Calculated properties

crystal	system	theory	mean length of the Ru-Ru bonds anchoring it to the surface, before the kick [Å]	average Ru-H bond length to the surface before the kick [Å]	average H-Ru bond length to the surface before the kick [Å]	initial Ru-H bond length within the group [Å]	sum of Bader charges over the group's atoms prior to recoil [e]	atoms-in-molecules (AIM) charge on the kicked Ru before the impulse [e]
Ru(0001), with a full layer of H in fcc hollows	recoil ejection of RuH from the surface, outward-normal kick to the whole RuH group incl. shared ligands, 9 Ru-Ru, 2 Ru-H and 2 H-Ru bonds to the surface, Ru 1.04 Å below the highest atom, 1.01 nm² cell, 0 K	r2SCAN meta-GGA	2.67	1.87	1.87	1.87	-0.04	0.18